Compound & Space group & System & Method & Remark & Result \\
\hline
baddeleyite (zirconium oxide) & - & Zr self-interstitial (Zr_i), net spin moment: 0 μB for charge 0, 1 μB for charge -1, metastable defect configuration for charge 0 & DFT-r2SCAN & this method missed its lab check & ε(0/-1) − Ev 4.13 eV; Ec − ε(0/-1) 0.02 eV \\
Si2CN4 & Aea2 & Zr on Si's site & r2SCAN with HSE06 band edges & less sure for a partly filled d or f shell; a charge may not be stable; an unsure finite-size correction; may be too deep; the carriers may be the host's own; the host's gap may be too narrow & ε(-2/-3) − Ev 5.68 eV; Ec − ε(-2/-3) 0.09 eV \\
rhombohedral bismuth triselenide & - & Mg dopant on a Bi site (Mg_Bi) & HSE06 + a hydrogenic model with r2SCAN's band mass & spin-orbit coupling matters here, and is left out; this method missed its lab check & ε(0/-1) − Ev 0.00 eV; Ec − ε(0/-1) 0.84 eV \\
rutile germanium oxide & P42/mnm, tetragonal & Ag in an interstitial position (Ag_i) & DD-RSH-CAM & a lower state may be missing; less sure for a partly filled d or f shell; the host's gap may be too wide; this method missed its lab check & ε(+3/+2) − Ev 1.31 eV; Ec − ε(+3/+2) 3.89 eV; ε(+2/+1) − Ev 2.67 eV; Ec − ε(+2/+1) 2.52 eV \\
corundum (aluminium oxide) & - & Zn dopant on an Al site adjacent to a La dopant on an Al site (Zn_Al–La_Al), most stable geometry for each charge state & DFT-HSE06 & not checked against measurements & ε(0/-1) − Ev 1.67 eV; pressure coefficient of ε(0/-1) − EV 4 meV/GPa; pressure coefficient of the (0/-1) transition level relative to the conduction band, as depth below the CBM 47 meV/GPa \\
gallium(III) arsenide & - & Zn dopant on a Ga site adjacent to a Ga-on-As antisite (Zn_Ga–Ga_As), most stable geometry for each charge state & DFT-HSE06 & - & ε(0/-1) − Ev 0.34 eV; pressure coefficient of ε(0/-1) − EV -5 meV/GPa; pressure coefficient of the (0/-1) transition level relative to the conduction band, as depth below the CBM 122 meV/GPa \\
zinc(II) oxide & - & Zn monovacancy adjacent to a N dopant on an O site (V_Zn–N_O), net spin moment: 0 μB for charge +3, 1 μB for charge +2, metastable defect configuration for charge +2 & DD-r2SCAN & it has rearranged away from the named sites; the same atoms are lower as another defect; one charge is never the lowest (negative U) & ε(+3/+2) − Ev 1.61 eV; Ec − ε(+3/+2) 1.74 eV \\
α-quartz silicon dioxide & P3221, trigonal & Zr dopant on a Si site adjacent to a Sn dopant on a Si site (Zr_Si–Sn_Si), most stable geometry for each charge state & DFT-r2SCAN & the pair may not be bound; one charge would lose its carrier to a band; not checked against measurements & ε(+1/0) − Ev -0.20 eV; pressure coefficient of ε(+1/0) − EV 127 meV/GPa; pressure coefficient of the (+1/0) transition level relative to the conduction band, as depth below the CBM -33 meV/GPa \\
tetragonal ordered Mg0.5Zn0.5Se & P-4m2, tetragonal & La dopant on a Mg site (La_Mg), alloy with an ordered atomic arrangement & r2SCAN+rVV10 with HSE06 band edges + a hydrogenic model with r2SCAN's band mass & less sure for a partly filled d or f shell; the host's gap may be too narrow; this method missed its lab check & ε(+1/0) − Ev 2.90 eV; Ec − ε(+1/0) 0.04 eV \\
ordered inverse spinel zinc orthostannate & P4122, tetragonal & Co dopant on a Sn site (Co_Sn) & G0W0 from r2SCAN + r2SCAN relaxation energies & less sure for a partly filled d or f shell; the host's gap may be too narrow; not converged with the cell's size; not checked against measurements & ε(0/-1) − Ev 2.17 eV \\
wurtzite AlN & P63mc & W on Al's site, net spin 0 μB at charge +3 and 1 μB at charge +2 & DFT-HSE06 & - & ε(+3/+2) − Ev 1.64 eV; Ec − ε(+3/+2) 3.95 eV \\
zinc-blende boron phosphide & F-43m, cubic & Pd in an interstitial position (Pd_i) & DFT-HSE06 & a lower state may be missing; less sure for a partly filled d or f shell; this method missed its lab check & ε(+1/0) − Ev 0.17 eV; Ec − ε(+1/0) 1.79 eV \\
diamond (carbon) & - & H in an interstitial position adjacent to an As substitutional (H_i–As_C), net spin moment: 1 μB for charge +1, 0 μB for charge 0, metastable defect configuration for charge 0 & DD-r2SCAN & the pair isn't bound at some charges & ε(+1/0) − Ev 2.94 eV; Ec − ε(+1/0) 2.65 eV \\
zircon-type ZrSiO4 & - & Pt dopant on a Si site (Pt_Si) & G0W0 from r2SCAN + r2SCAN relaxation energies & spin-orbit coupling matters here, and is left out; less sure for a partly filled d or f shell; the host's gap may be too narrow; not converged with the cell's size; not checked against measurements & ε(+2/+1) − Ev 0.80 eV; ε(+1/0) − Ev 1.97 eV; ε(0/-1) − Ev 3.30 eV; ε(-1/-2) − Ev 4.28 eV \\
cubic Sc2O3 & Ia-3 & Al on Sc's site next to Zr on Sc's site, in its lowest form at each charge & DFT-r2SCAN & not checked against measurements & ε(0/-1) − Ev 4.33 eV; pressure coefficient of ε(0/-1) − EV 16 meV/GPa; pressure coefficient of the (0/-1) transition level relative to the conduction band, as depth below the CBM -8 meV/GPa \\
4H-SiC & P63mc & C on Si's site next to F on C's site, on the hexagonal site of Si and the quasi-cubic site of C, net spin 1 μB at charge +2 and 0 μB at charge +1 & DD-r2SCAN & may be a broken-symmetry spin state & ε(+2/+1) − Ev 1.88 eV; Ec − ε(+2/+1) 1.62 eV \\
α-Ga2O3 & R-3c & interstitial Ar & DD-RSH-CAM & the carriers may be the host's own; a lower state may be missing; the guest may have taken a host atom's site; the host's gap may be too wide; this method missed its lab check & ε(+4/+2) − Ev 2.07 eV; Ec − ε(+4/+2) 3.83 eV \\
Cl on N's site beside Cl on N's site in free-standing monolayer h-BN & - & - & r2SCAN+rVV10 & such values missed their lab check & ε(+1/0) − Ev -0.48 eV; (+1/0) charge transition level relative to the vacuum level -6.52 eV \\
adsorbed Ti atom on suspended monolayer WSe2 (2H phase) under 2% biaxial compression & - & - & rev-vdW-DF2 & the same atoms are lower as another defect; such values missed their lab check & ε(+1/0) − Ev 0.67 eV; Ec − ε(+1/0) 0.87 eV; (+1/0) charge transition level relative to the vacuum level -4.56 eV; ε(0/-1) − Ev 1.63 eV; Ec − ε(0/-1) -0.08 eV; (0/-1) charge transition level relative to the vacuum level -3.61 eV \\
orthorhombic ordered Mg0.5Zn0.5O & Pmc21, orthorhombic & Fe dopant on a Mg site (Fe_Mg), alloy with an ordered atomic arrangement & r2SCAN with HSE06 band edges & less sure for a partly filled d or f shell; the host's gap may be too narrow; this method missed its lab check & ε(+1/0) − Ev 3.30 eV; Ec − ε(+1/0) 0.56 eV \\
Si adatom on a freestanding InSe monolayer & - & - & DFT-HSE06 & such values missed their lab check & ε(+2/+1) − Ev 0.48 eV; Ec − ε(+2/+1) 1.79 eV; (+2/+1) charge transition level relative to the vacuum level -5.96 eV \\
cubic ordered In0.25Al0.75As & P-43m, cubic & Ru dopant on an Al site (Ru_Al), alloy with an ordered atomic arrangement & r2SCAN with HSE06 band edges & less sure for a partly filled d or f shell; a charge may not be stable & ε(-1/-2) − Ev 1.94 eV; Ec − ε(-1/-2) 0.22 eV \\
tetragonal SrTiO3 & I4/mcm & Au on Ti's site, net spin 1 μB at charge -2 and 0 μB at charge -3 & DFT-HSE06 & one charge is never the lowest (negative U); depends on the cell's size; may include a distortion of the host itself & ε(-2/-3) − Ev 2.28 eV; Ec − ε(-2/-3) 1.08 eV \\
A-type lanthanum(III) oxide & - & C dopant on a La site (C_La), spin magnetic moments of 2 and 1 μB in charge states +3 and +2, respectively & DD-r2SCAN & the same atoms are lower as another defect; the host itself traps this carrier about as well & ε(+3/+2) − Ev 1.01 eV; Ec − ε(+3/+2) 5.02 eV \\
cubic ordered Mg0.75Cd0.25Te & P-43m, cubic & Ti dopant on a Cd site (Ti_Cd), alloy with an ordered atomic arrangement & DFT-HSE06 & spin-orbit coupling matters here, and is left out; less sure for a partly filled d or f shell; the host's gap may be too narrow; this method missed its lab check & ε(+1/0) − Ev 1.07 eV; Ec − ε(+1/0) 1.68 eV \\
orthorhombic lead zirconium oxide & - & As dopant on an O site (As_O), 4e Wyckoff site with mixed coordination by zirconium (2) and lead (2), ⟨d⟩ = 2.33 Å over all neighbours & G0W0 from r2SCAN + r2SCAN relaxation energies & an unsure finite-size correction; the host's gap is unsure; not converged with the cell's size; not checked against measurements & ε(+7/+5) − Ev 1.27 eV \\
HfO2 & Pca21 & Si on Hf's site, net spin 0 μB at charge 0 and 1 μB at charge -1, in a metastable form at charge 0 & DD-r2SCAN & - & ε(0/-1) − Ev 5.27 eV; Ec − ε(0/-1) 1.60 eV \\
cubic ordered AlSb0.125As0.875 & F-43m, cubic & Te dopant on an As site (Te_As), ordered-alloy host, Wyckoff position 24g, coordinated by 4 Al atoms (mean bond length 2.47 Å) & HSE06 + a hydrogenic model with r2SCAN's band mass & this method missed its lab check & ε(+1/0) − Ev 1.63 eV; Ec − ε(+1/0) 0.03 eV \\
triclinic ordered GeSe0.75S0.25 & P-1, triclinic & Ta dopant on a Ge site (Ta_Ge), at the 2i position of the ordered alloy, a site surrounded by 1 S and 2 Se atoms at 2.53 Å on average & DFT-HSE06 & spin-orbit coupling matters here, and is left out; less sure for a partly filled d or f shell; a charge may not be stable & ε(+3/+2) − Ev 0.09 eV; Ec − ε(+3/+2) 1.37 eV; ε(-1/-2) − Ev 1.40 eV; Ec − ε(-1/-2) 0.06 eV \\
interstitially incorporated Ru in amorphous La2O3 & - & average of the lowest-energy sites of the cells & DD-PBE0 on r2SCAN geometries & not checked against measurements; a learned potential made the glass; charge or spin leaves the guest in some cells & ε(+1/0) − Ev 3.80 eV \\
rhombohedral bismuth(III) telluride & - & Ba dopant on a Bi site (Ba_Bi) & r2SCAN+rVV10 with HSE06 band edges + a hydrogenic model with r2SCAN's band mass & spin-orbit coupling matters here, and is left out; this method missed its lab check & ε(0/-1) − Ev 0.00 eV; Ec − ε(0/-1) 0.84 eV \\
gallium antimonide & - & Ga-on-Sb antisite adjacent to a Ga-on-Sb antisite (Ga_Sb–Ga_Sb), most stable geometry for each charge state & DD-r2SCAN & the pair may not be bound; not checked against measurements & ε(-2/-3) − Ev 0.57 eV; pressure coefficient of ε(-2/-3) − EV 14 meV/GPa; pressure coefficient of the (-2/-3) transition level relative to the conduction band, as depth below the CBM 131 meV/GPa \\